Simulation summary

Task: estimate the r²SCAN result for in-plane migration of the substitutional W plus Rh-site vacancy pair along the Σ3 (112)[1-10] symmetric tilt boundary of RhAl with the CsCl structure (remark: not checked against measurements).
Answer: segregation energy from the same defect in bulk RhAl (negative if bound) -0.76 eV